Computed values

Q: What does DFT-r2SCAN give for orthorhombic KInF4 [Pnma]?
A: The electron density of states mass is 0.64 m_e, the effective density of conduction states at 300 K is 1.3e+19 per cm³, the distance to the next conduction band is 0.40 eV, the hole mass is 7.7 m_e, the hole density of states mass is 11 m_e and the effective density of valence states at 300 K is 8.8e+20 per cm³.